First-principles data

- LaGaN2 (I-42d): HSE theoretical least direct gap 3.24 eV, density 6.79 g/cm³, energy above competing phases 153 meV/atom
- orthorhombic scandium platinum hydride ScPtH3 (Cmcm, #63): r²SCAN highest vibration at Γ, without the longitudinal shift 1483 cm⁻¹, lowest optical vibration 80 cm⁻¹, frequency of H in step with its own copies 1028 cm⁻¹